DFT results

| compound | space group | system | method | remark | result |
|---|---|---|---|---|---|
| Br4 Cd1 Mn1 | R-3m, No. 166 | Fe dopant on a Mn site, 1 out of 4 | DD-RSH-CAM | doubtful | calculated largest eigenvalue gap in the neighborhood of the Fermi level 4.306 eV; calculated energy of the lowest unoccupied state relative to the highest occupied state 4.306 eV |
| As5 Ga2 In4 P1 | P1, No. 1 | neutral interstitial As, supercell size: 36 atoms, reference: pure elements | PET-MAD-S 1.6 (machine-learned potential) | - | formation enthalpy 2.2 eV |